{"compound": "Ir/Ir(111), single adatom at an A-type step with alternating Ir and In edge atoms", "method": "transition-state theory on PBEsol with r2SCAN+rVV10's prefactor", "remark": "the same calculation in r2SCAN+rVV10 missed its lab check on barriers; the adatom is metastable, as it's lower once it enters or rearranges the surface; the added element's arrangement is assumed", "rate per path of descending the step by a hop (25 °C) [s⁻¹]": 4.8e-08, "rate per path of descending the step by a hop (100 °C) [s⁻¹]": 0.00041, "rate per path of descending the step by a hop (250 °C) [s⁻¹]": 13, "rate per path of descending the step by a hop (400 °C) [s⁻¹]": 3900}
{"compound": "single W atom adsorbed at a close-packed step of Cu(100)", "method": "transition-state theory on RPBE with r2SCAN+rVV10's prefactor", "remark": "the same calculation in r2SCAN+rVV10 missed its lab check on barriers; the adatom is metastable, as it's lower once it enters or rearranges the surface; functionals disagree on its spin", "rate per path of descending the step by a hop (25 °C) [s⁻¹]": 5.7e-06, "rate per path of descending the step by a hop (100 °C) [s⁻¹]": 0.021, "rate per path of descending the step by a hop (250 °C) [s⁻¹]": 250, "rate per path of descending the step by a hop (400 °C) [s⁻¹]": 44000}
{"compound": "a single Rh adatom at a B step (with a triangular microfacet) of Rh(111)", "method": "transition-state theory on r2SCAN+rVV10 with PBEsol's prefactor", "remark": "this method missed its lab check on barriers; the slab's magnetism may be an artefact", "rate per path of descending the step by a hop (25 °C) [s⁻¹]": 380, "rate per path of descending the step by a hop (100 °C) [s⁻¹]": 33000, "rate per path of descending the step by a hop (250 °C) [s⁻¹]": 5.4e+06, "rate per path of descending the step by a hop (400 °C) [s⁻¹]": 9.1e+07}
{"compound": "a single Rh adatom at a close-packed step of W(110)", "method": "transition-state theory on r2SCAN+rVV10", "remark": "this method missed its lab check on barriers; the slab's magnetism may be an artefact", "rate per path of descending the step by a hop (25 °C) [s⁻¹]": 9.5e-10, "rate per path of descending the step by a hop (100 °C) [s⁻¹]": 1.8e-05, "rate per path of descending the step by a hop (250 °C) [s⁻¹]": 1.3, "rate per path of descending the step by a hop (400 °C) [s⁻¹]": 640}